{"compound": "the reaction AlCl3F* → AlCl3* + F* on Al-terminated D023-ZrAl3(110)", "method": "RPBE//rev-vdW-DF2", "remark": "this method puts whole depositions too far uphill", "reaction energy (each species adsorbed separately) [eV]": -0.30}
{"compound": "CH3CH2OH* → CH3CHOH* + H* reaction on toluene-precovered (1.1 toluene/nm²) Mo(110)", "system": "1.75 nm² cell", "method": "rev-vdW-DF2", "remark": "not checked against measurements", "reaction energy (each species adsorbed separately) [eV]": -0.50}